Calculated properties

## low-density non-crystalline InGaZnO₄ (mass density 5.24 g/cm³), O atom (bonded to 1 Ga and 2 Zn; 3.04 Å from the defect) at interstitial H (charge -1; as H on metal; nearest metals Zn at 1.6 Å, Zn at 1.7 Å, Ga at 3.0 Å, In at 3.1 Å and Zn at 3.1 Å)
LAK on r2SCAN geometries results
remark: such values missed their lab check; a learned potential made the glass; usually not the lowest form at this charge; includes a lasting rearrangement of the glass; the sign means little, as η is near 1
¹⁷O QCC (C_Q): 4.27 MHz